{"compound": "Pd2Au8InSn", "space_group": "P-1", "system": "-2.25% biaxial strain in the (001) plane", "method": "r²SCAN", "remark": "doubtful", "energy relative to the unstrained cell [meV/atom]": 5.927}
{"compound": "triclinic C₅H₆N₂O₄", "space_group": "P1̄, #2", "system": "+3% biaxial strain parallel to (010), zero out-of-plane strain", "method": "rVV10", "energy relative to the unstrained cell [meV/atom]": 1.547, "mean in-plane stress, positive in tension [GPa]": 0.781}
{"compound": "alpha-quartz SiO₂", "space_group": "P3₂21, #154", "system": "applied [112̄0]–[0001] shear of +3.6%", "method": "non-SCC DFTB (tight binding)", "energy relative to the unstrained cell [meV/atom]": 2.313, "shear stress [GPa]": 1.644}
{"compound": "rhombohedral Hg₂Zn₃S₅", "space_group": "R3m, #160", "system": "uniaxially strained by -3% along [11̄00]", "method": "r²SCAN", "energy relative to the unstrained cell [meV/atom]": 3.974, "uniaxial stress, positive in tension [GPa]": -1.887}
{"compound": "tetragonal CoAg₆Al", "space_group": "P4/mmm, #123", "system": "(001) in-plane biaxial strain of +0.75%", "method": "EAM (force field)", "energy relative to the unstrained cell [meV/atom]": 0.580, "mean in-plane stress, positive in tension [GPa]": 0.745}
{"compound": "monoclinic C₄H₈N₂O₄", "space_group": "C2/m, #12", "system": "applied [100]–[010] shear of +1.2%", "method": "rVV10", "energy relative to the unstrained cell [meV/atom]": 0.048, "shear stress [GPa]": 0.139}
{"compound": "tetragonal BaTiO3", "space_group": "P4mm", "system": "+1.2% uniaxial strain along [110]", "method": "rigid-ion Morse (force field)", "remark": "doubtful", "energy relative to the unstrained cell [meV/atom]": 1.292, "uniaxial stress, positive in tension [GPa]": 2.688}
{"compound": "monoclinic Ni₂AgCu₅", "space_group": "C2/m, #12", "system": "(010) in-plane biaxial strain of -1%", "method": "EAM (force field)", "energy relative to the unstrained cell [meV/atom]": 1.294, "mean in-plane stress, positive in tension [GPa]": -1.629}
{"compound": "stannite-type Cu₂HgGeS₄", "system": "uniaxially strained by -1% along [100]", "method": "r²SCAN", "energy relative to the unstrained cell [meV/atom]": 0.312, "uniaxial stress, positive in tension [GPa]": -0.499}
{"compound": "monoclinic ZnCdHg₃S₂Te₃", "space_group": "Pm, #6", "system": "(001) in-plane biaxial strain of -1%", "method": "r²SCAN", "energy relative to the unstrained cell [meV/atom]": 1.620, "mean in-plane stress, positive in tension [GPa]": -0.820}
{"compound": "tetragonal TiCo₅Al₄", "space_group": "P4/mmm, #123", "system": "uniaxially strained by +2% along [110]", "method": "SevenNet-l3i5 (machine-learned potential)", "energy relative to the unstrained cell [meV/atom]": 2.894, "uniaxial stress, positive in tension [GPa]": 3.874}
{"compound": "trigonal Te", "space_group": "P3₁21, #152", "system": "uniaxially strained by +2.4% along [0001], zero transverse strain", "method": "PBEsol+D3", "remark": "doubtful: it relaxed to a cell whose proportions differ from the given one's by over 8%", "energy relative to the unstrained cell [meV/atom]": 4.869, "uniaxial stress, positive in tension [GPa]": 2.287}
{"compound": "trigonal TaOsAgO₆", "space_group": "P312, #149", "system": "(0001) in-plane biaxial strain of +1%", "method": "PET-OMat-S (machine-learned potential)", "energy relative to the unstrained cell [meV/atom]": 1.938, "mean in-plane stress, positive in tension [GPa]": 2.355}
{"compound": "tetragonal Ti₅Te₄", "space_group": "I4/m, #87", "system": "(100) in-plane biaxial strain of -0.8%", "method": "PET-OMat-S (machine-learned potential)", "energy relative to the unstrained cell [meV/atom]": 0.861, "mean in-plane stress, positive in tension [GPa]": -0.774}
{"compound": "orthorhombic CdZnSnO₄", "space_group": "Pmma, #51", "system": "uniaxially strained by -3% along [001]", "method": "GGA-PBEsol", "energy relative to the unstrained cell [meV/atom]": 4.247, "uniaxial stress, positive in tension [GPa]": -3.375}
{"compound": "gamma-SeO₂", "system": "applied [001]–[100] shear of +1.8%", "method": "MACE-MPA-0+D3(BJ) (machine-learned potential)", "energy relative to the unstrained cell [meV/atom]": 0.114, "shear stress [GPa]": 0.143}